Simulation summary

At the HSE06-D3(BJ)//r²SCAN+rVV10 level, the reaction O-[C3H9Si]* + Ru(EtCp)2 → O-Ru(EtCp)* + [C3H9Si]EtCp (Ru(EtCp)2 = bis(ethylcyclopentadienyl)ruthenium) at a full inhibitor layer of (dimethylamino)trimethylsilane (bound by SiMe3(NMe2) + H* → SiC3H9* + C2H7N; 0.7 per nm²) on methylated amorphous SiO2 (a model of SiOCH), with 2.8 Si-CH3 and 1.4 OH per nm² (1.45 nm² cell) (remark: not checked against measurements; a higher saddle may lie on the way; from a constrained structure, not a true saddle; one patch of a glass that a learned potential made; the slab may have a lower form) shows an E$_{TS}$ relative to the separated reactants of 3.29 eV and a ΔE‡ (from the adsorbed state) of 4.11 eV.

At the optB88-vdW//r²SCAN+rVV10 level, the reaction [C4H9S]* + SiH2(NEt2)2 → NEt2* + [C4H9S]SiH2(NEt2) (SiH2(NEt2)2 = bis(diethylamino)silane) at a full inhibitor layer of butanethiol (bound by BuSH → C4H9S* + ½ H2; 5.9 per nm²) on Mo (110), bare (slab cell with a surface area of 1.54 nm²) (remark: not checked against measurements; a structure isn't fully relaxed; from a constrained structure, not a true saddle) shows an E$_{TS}$ relative to the separated reactants of 6.66 eV and a ΔE‡ (from the adsorbed state) of 7.37 eV.

At the r²SCAN on r²SCAN+rVV10 geometries level, the reaction B-O + H2O → B-OH + H-O of one molecule with one B-O bond in borosilicate glass (BSG) with 4 B atoms per 15 Si atoms (Si$_{30}$B$_8$O$_{72}$ cell) (typical-bond average, N = 3) (remark: barely checked against measurements; the glass is a bond-switching model; probably about 0.2 eV too low, to judge by coupled cluster on molecules) shows a relative TS energy ΔE$_{TS}$ (w.r.t. the gas-phase reactant and guest-free glass) of 0.85 eV and a reaction barrier measured from the molecule's most stable state beside the bond of 1.19 eV.

At the r²SCAN+rVV10 level, the reaction Si-N + HF → Si-F + H-N of one molecule with one Si-N bond in amorphous phase of Si$_3$N$_4$ (lowest of all such bonds tested) (remark: barely checked against measurements; a learned potential made the glass; probably about 0.2 eV too low, to judge by coupled cluster on molecules; the molecule may have easier ways to react; the attacked bond doesn't fully break) shows a relative TS energy ΔE$_{TS}$ (w.r.t. the gas-phase reactant and guest-free glass) of -0.34 eV.

At the ωB97M-V//r²SCAN+rVV10 level, the reaction Hf(NMe2)4 → Hf(NMe2)3* + NMe2* (Hf(NMe2)4 = tetrakis(dimethylamido)hafnium) on hydroxylated m-ZrO$_2$(-111) with 4.5 × 10¹⁴ bridging OH/cm² (slab cell with a surface area of 1.33 nm²) (remark: r2SCAN+rVV10 missed its lab check on barriers) shows an E$_{TS}$ relative to the separated reactants of -1.77 eV.

According to r²SCAN+rVV10, the reaction SiH3(NiPr2) → SiH2(NiPr2)* + H* (SiH3(NiPr2) = (diisopropylamino)silane) at a full inhibitor layer of (dimethylamino)trimethylsilane (bound by SiMe3(NMe2) → SiC5H14N* + ½ H2; 1.9 per nm²) on Ru (0001), bare (slab cell with a surface area of 1.57 nm²) (remark: not checked against measurements; other bonds change too; the inhibitors move aside, over an unknown barrier) has an E$_{TS}$ relative to the separated reactants of -2.66 eV and a reaction energy before product desorption, relative to the separated reactants of -2.83 eV.

According to optB88-vdW//r²SCAN+rVV10, the reaction [C5H7O2]* + Ru(tmm)(CO)3 → [C5H7O2]Ru(tmm)(CO)2* + CO (Ru(tmm)(CO)3 = tricarbonyl(trimethylenemethane)ruthenium) at a full inhibitor layer of acetylacetone (enol) (bound by Hacac + OH* → C5H7O2* + H2O; 3.3 per nm²) on amorphous HfO$_2$ film surface with an areal OH density of 6.7/nm² (slab cell with a surface area of 1.19 nm²) (remark: not checked against measurements; one patch of a glass that a learned potential made) has an E$_{TS}$ relative to the separated reactants of 1.48 eV, a ΔE‡ (from the adsorbed state) of 2.20 eV, a reaction energy before product desorption, relative to the separated reactants of 1.08 eV and a reaction energy including product desorption, relative to the separated reactants of 1.16 eV.

According to optB88-vdW//r²SCAN+rVV10, the reaction Hf(NEtMe)4 → Hf(NEtMe)3* + NEtMe* (Hf(NEtMe)4 = tetrakis(ethylmethylamido)hafnium) at a full inhibitor layer of butylphosphonic acid (bound by BuPO3H2 → PC4H10O3* + ½ H2; 5.4 per nm²), less one molecule per cell, on bare Cu(111) (1.48 nm² cell) (remark: not checked against measurements; a surface atom is drawn up, over an unknown barrier; from a constrained structure, not a true saddle; the inhibitors move aside, over an unknown barrier; the reference layer relaxed to a lower form) has an E$_{TS}$ relative to the separated reactants of 2.55 eV, a ΔE‡ (from the adsorbed state) of 3.41 eV and a shift of the transition-state energy by the inhibitor, inhibited less uninhibited surface, each at its best site of 3.65 eV.

At the r²SCAN+rVV10 level, the reaction Si-C + HF → Si-F + H-C of one molecule with one Si-C bond in amorphous Si$_{40}$C$_{44}$H$_{60}$ (SiC:H, [H] = 42 at.%) (at one 1.91 Å bond picked for a low product, with the attacked Si bonded to 1 H and 3 C, and the leaving C to 1 H and 3 Si at angles of 101°, 103° and 131° to the bond) (remark: barely checked against measurements; the glass is a bond-switching model; probably about 0.2 eV too low, to judge by coupled cluster on molecules) shows a relative TS energy ΔE$_{TS}$ (w.r.t. the gas-phase reactant and guest-free glass) of 1.13 eV and a reaction barrier measured from the molecule's most stable state beside the bond of 1.45 eV.

At the optB88-vdW//r²SCAN+rVV10 level, the reaction MoCl5 → MoCl4* + Cl* on W (110), bare (slab cell with a surface area of 1.13 nm²) (remark: r2SCAN+rVV10 missed its lab check on barriers) shows an E$_{TS}$ relative to the separated reactants of -5.99 eV.

According to ωB97M-V//r²SCAN+rVV10, the reaction O-H* + AlMe2(OiPr) → O-AlMe2* + iPrOH (AlMe2(OiPr) = isopropoxodimethylaluminium) at a full inhibitor layer of acetylacetone (enol) (bound by Hacac + OH* → C5H7O2* + H2O; 3.6 per nm²), less one molecule per cell, on amorphous Al2O3 with 7.2 OH per nm² (1.11 nm² cell) (remark: not checked against measurements; from a constrained structure, not a true saddle; one patch of a glass that a learned potential made; the slab has a lower form) has an E$_{TS}$ relative to the separated reactants of -1.04 eV, a ΔE‡ (from the adsorbed state) of 0.54 eV and a shift of the transition-state energy by the inhibitor, inhibited less uninhibited surface, each at its best site of 1.29 eV.

According to rev-vdW-DF2 on r²SCAN+rVV10 geometries, the reaction Si-O + H2O → Si-OH + H-O of one molecule with one Si-O bond in amorphous SiO_x network with stoichiometry x = 1.75 (represented by Si$_{40}$O$_{70}$) (lowest of all such bonds tested) (remark: barely checked against measurements; the glass is a bond-switching model; probably about 0.2 eV too low, to judge by coupled cluster on molecules) has a relative TS energy ΔE$_{TS}$ (w.r.t. the gas-phase reactant and guest-free glass) of 0.34 eV.

According to rev-vdW-DF2 on r²SCAN+rVV10 geometries, the reaction P-O + NH3 → P-NH2 + H-O of one molecule with one P-O bond in amorphous Si$_{28}$B$_6$P$_4$O$_{75}$ (BPSG, 3 B : 2 P : 14 Si) (at one 1.58 Å bond picked for a low transition state and for a low product, with the attacked P bonded to 4 O, and the leaving O to 1 P and 1 Si at an angle of 122° to the bond) (remark: barely checked against measurements; the glass is a bond-switching model; probably about 0.2 eV too low, to judge by coupled cluster on molecules) has a relative TS energy ΔE$_{TS}$ (w.r.t. the gas-phase reactant and guest-free glass) of 0.79 eV.

According to r²SCAN+rVV10, the reaction Mo(PhEt)2 → C16H19Mo* + H* (by C-H scission, on the surface's metal atoms; Mo(PhEt)2 = bis(ethylbenzene)molybdenum) at a full inhibitor layer of pyridine (bound by pyridine → C5H4N* + ½ H2; 4.5 per nm²), less one molecule per cell, on pristine (100) surface of TiN (slab cell with a surface area of 1.78 nm²) (remark: not checked against measurements; a structure isn't fully relaxed; an unconfirmed saddle) has an E$_{TS}$ relative to the separated reactants of 1.47 eV and a shift of the transition-state energy by the inhibitor, inhibited less uninhibited surface, each at its best site of 1.54 eV.

According to PBE0-D3(BJ) on r²SCAN+rVV10 geometries, the reaction Hf-O + H2O → Hf-OH + H-O of one molecule with one Hf-O bond in amorphous phase of Hf$_2$Si$_2$O$_5$N$_2$ (attack at the Hf of one HfO6 unit, 1.96 Å bond picked for low final-state energy, leaving O shared by 2 Hf with a bridging angle of 147°) (remark: barely checked against measurements; a learned potential made the glass; other bonds change too; probably about 0.2 eV too low, to judge by coupled cluster on molecules; the search is unsure in glasses with a metal; the attacked bond doesn't fully break) has a relative TS energy ΔE$_{TS}$ (w.r.t. the gas-phase reactant and guest-free glass) of -0.65 eV and a reaction barrier measured from the molecule's most stable state beside the bond of 1.02 eV.

According to ωB97M-V//r²SCAN+rVV10, the reaction O-H* + MoO2Cl2 → O-MoO2Cl* + HCl at a full inhibitor layer of acetic acid (bound by AcOH + OH* → C2H3O2* + H2O; 4.1 per nm²), less one molecule per cell, on amorphous TiO$_2$ film surface with an areal OH density of 4.1/nm² (slab cell with a surface area of 1.46 nm²) (remark: not checked against measurements; one patch of a glass that a learned potential made) has an E$_{TS}$ relative to the separated reactants of -0.14 eV, a ΔE‡ (from the adsorbed state) of 0.84 eV, a shift of the transition-state energy by the inhibitor, inhibited less uninhibited surface, each at its best site of 0.64 eV, a reaction energy before product desorption, relative to the separated reactants of -0.68 eV and a reaction energy including product desorption, relative to the separated reactants of -0.44 eV.